Computed values

Compound & System & Functional & Remark & ¹⁷O QCC (C_Q) [MHz] & EFG tensor asymmetry \\
\hline
amorphous InGaZnO4 (cooled at 3 K/ps) & O atom (bonded to 1 In and 2 Ga; 1.71 Å from the defect) at interstitial H (charge +1; as a hydroxyl; nearest metals Zn at 2.4 Å, Zn at 2.4 Å, In at 2.5 Å, Ga at 2.6 Å and Ga at 2.9 Å) & r2SCAN & such values missed their lab check; a learned potential made the glass; includes a lasting rearrangement of the glass & 4.21 & 0.88 \\